Within r2SCAN+rVV10, BN (boron nitride) (P63/mmc) (layered hexagonal structure, in tension along [2-1-10], other stresses relaxed) is found to have a gap between the layers (at 0% tensile strain) of 3.263 Å, a gap between the layers (at 1% tensile strain) of 3.262 Å, a gap between the layers (at 2.5% tensile strain) of 3.261 Å, a gap between the layers (at 5% tensile strain) of 3.250 Å, a gap between the layers (at 7.5% tensile strain) of 3.265 Å and a gap between the layers (at 10% tensile strain) of 3.260 Å.